Calculated properties

Compound  Case  Theory  Remark  Reaction energy of ligand uptake [eV]
α-AlF3(01-12) at its sixfold site  reaction Al* + TMEDA(g) → Al(TMEDA)* (TMEDA = tetramethylethylenediamine) at a top Al atom (originally bonded to 6 F), 1.92 nm² cell  rev-vdW-DF2//r2SCAN+rVV10  not checked against measurements  -2.49
surface-fluorinated monoclinic ZrO2(-111) (F coverage: 18.0 atoms/nm²)  reaction Zr(HCOO)* + F* + HCOOH(g) → Zr(HCOO)2* + HF(g) at a top Zr atom (originally bonded to 6 F; already out on the surface, 6.4 Å from its lattice site), 1.33 nm² cell of a rebuilt version of the surface  RPBE//r2SCAN+rVV10  not checked against measurements; includes a rearrangement of the surface; the surface has many rebuilt forms, and lower ones may exist; the surface is metastable, as it has a lower form  0.23
β-ZrF4(100) with one added ZrF4 unit  reaction Zr* + CH3CN(g) → Zr(CH3CN)* at the added Zr atom (originally bonded to 6 F), 1.54 nm² cell  rev-vdW-DF2//r2SCAN+rVV10  not checked against measurements  -1.41
GaF3(01-12) slab at its fivefold-coordinated site  reaction Ga* + CO(g) → Ga(CO)* at a top Ga atom (originally bonded to 5 F), 2.01 nm^2 surface supercell  ωB97M-V//r2SCAN+rVV10  not checked against measurements  -0.87
bare MgO(100)  reaction MgCl2* + CH3CN(g) → MgCl2(CH3CN)* at a top Mg atom (originally bonded to 5 O), 1.41 nm² cell  rev-vdW-DF2//r2SCAN+rVV10  not checked against measurements; a state may be metastable  -0.33